{"compound": "orthorhombic PtZrSi", "space_group": "#62", "method": "DFT-r2SCAN", "heat of formation [eV per atom]": -1.24}
{"compound": "KNa7O4", "space_group": "Imm2", "method": "DFT (LDA)", "remark": "doubtful: it includes the strain energy of another functional's geometry", "heat of formation [eV per atom]": -1.45}
{"compound": "orthorhombic ordered Ga0.5Al0.5Sb", "space_group": "#31", "method": "DFT-PBEsol", "heat of formation [eV per atom]": -0.11}
{"compound": "orthorhombic ordered Mg0.25Zn0.75O", "space_group": "#47", "method": "SevenNet-0 (machine-learned potential)", "heat of formation [eV per atom]": -1.69}